r²SCAN predicts that La3CoSn (P-1, No. 2) has a formation energy of -0.42 eV/atom.

r²SCAN predicts that PuSi (Pnma, No. 62) has a formation energy of -0.68 eV/atom.

r2SCAN+U predicts that La2CuMnO6 (C2/m) has a formation energy of -2.71 eV/atom.

r2SCAN+rVV10 gives CeYBr5 (P21/m, No. 11) a formation energy of -2.10 eV/atom.

r²SCAN gives Ti6Ni7Zn16 (Fm-3m, No. 225) a formation energy of -0.24 eV/atom.

r2SCAN+rVV10 predicts that Ce2SnBr8 (C2/m, No. 12) has a formation energy of -1.78 eV/atom.

r2SCAN+U gives Sr2CrF8 (C2/m, No. 12) a formation energy of -3.55 eV/atom.

r2SCAN+U predicts that Rb2BaPuF8 (I-4m2, No. 119) has a formation energy of -3.73 eV/atom.

r²SCAN predicts that AcAlRuO6 (P-31c, No. 163) has a formation energy of -2.40 eV/atom.

r²SCAN gives Gd3Os (Pnma, No. 62) a formation energy of -0.17 eV/atom.

r²SCAN predicts that V2Pd8Ge (Immm, No. 71) has a formation energy of -0.28 eV/atom.

r²SCAN predicts that Y2NiRu3 (R-3m) has a formation energy of -0.34 eV/atom.

r²SCAN gives CeNiGe2 (Cmcm) a formation energy of -0.78 eV/atom.

r²SCAN predicts that NaPt2Ga2 (P4/mbm, No. 127) has a formation energy of -0.67 eV/atom.

r²SCAN predicts that La6Mg5Ga (Cmmm, No. 65) has a formation energy of -0.21 eV/atom.

r2SCAN+rVV10 gives Rb2K2OAt2 (I4/mmm, No. 139) a formation energy of -1.42 eV/atom.

r²SCAN predicts that Mg4Ag3 (R-3, No. 148) has a formation energy of -0.18 eV/atom.

r2SCAN+rVV10 gives RbTl2PuCl8 (P2/m, No. 10) a formation energy of -1.68 eV/atom.

r2SCAN+rVV10 gives Na2GaAlTe4 (I-4) a formation energy of -0.74 eV/atom.

r²SCAN predicts that Zr2OsPtSb2 (I-42d, No. 122) has a formation energy of -0.93 eV/atom.

r²SCAN gives Ni9Zn2Ga (P4/mmm, No. 123) a formation energy of -0.16 eV/atom.

r2SCAN+rVV10 predicts that Rb3LaPm2S6 (C2/m, No. 12) has a formation energy of -2.16 eV/atom.

r²SCAN gives Ba6InSi2 (Immm, No. 71) a formation energy of -0.40 eV/atom.

r2SCAN+rVV10 gives Sn3Te (P4/mmm, No. 123) a formation energy of -0.07 eV/atom.

r²SCAN predicts that LiScPd2 (P4/mmm, No. 123) has a formation energy of -0.74 eV/atom.

r2SCAN+rVV10 predicts that C8H17N5O2 (P-1, No. 2) has a formation energy of -0.30 eV/atom.

r²SCAN gives HfPd7Sb2 (I4/mmm, No. 139) a formation energy of -0.59 eV/atom.

r2SCAN+rVV10 gives PbInS2Cl (P21/m, No. 11) a formation energy of -0.88 eV/atom.

r²SCAN predicts that Li3Mg2IrO6 (C2/m, No. 12) has a formation energy of -2.08 eV/atom.

r²SCAN predicts that V2Se3 (P-1, No. 2) has a formation energy of -1.00 eV/atom.

r²SCAN gives Zn2In3Ga4 (C2/m, No. 12) a formation energy of 0.08 eV/atom.

r2SCAN+rVV10 gives ScH2I3 (P63/mmc, No. 194) a formation energy of -0.91 eV/atom.